Within r2SCAN+rVV10 shifted to the HSE06 gap, Pm3NdCs4Se8 in R-3m, #166 is found to have a n∞ of 2.29, a high-frequency dielectric constant ε∞ of 5.26, a refractive index at 589 nm of 2.46, a Δn (long-wavelength limit) of 0.090, a refractive-index anisotropy at 589 nm of 0.130 and an absorption threshold for vertical transitions at α = 1 μm⁻¹ of 3.09 eV.